Calculated properties

defect complex of an oxygen vacancy and an added hydrogen atom near the a-HfO2/a-In2O3 heterointerface (2.0 Å into the amorphous HfO2 from interface 1) was studied in hybrid DFT (HSE06) (remark: one site in one model; a lower structure may be missing; the passivant doesn't stay bonded at the defect; not checked against measurements), where its binding energy (positive if bound) relative to interstitial H 5.4 Å into the amorphous HfO2 (Fermi level at the VBM of amorphous In2O3) equals 0.70 eV and its binding energy (positive if bound) relative to interstitial H 5.4 Å into the amorphous HfO2 (Fermi level at the CBM of amorphous In2O3) equals 0.70 eV. Within HSE06+D3(BJ), an O dangling bond (backed by three Hf) with added H near the interface of amorphous HfO2 on monolayer MoS2 (2.0 Å into the amorphous HfO2 from interface 1) (remark: one site in one model; a lower structure may be missing; not checked against measurements) is found to have a binding energy (positive if bound) relative to interstitial H 5.4 Å into the amorphous HfO2 (Fermi level at mid-gap of monolayer MoS2) of 0.11 eV and a binding energy (positive if bound) relative to interstitial H 5.4 Å into the amorphous HfO2 (Fermi level at the CBM of monolayer MoS2) of 0.11 eV.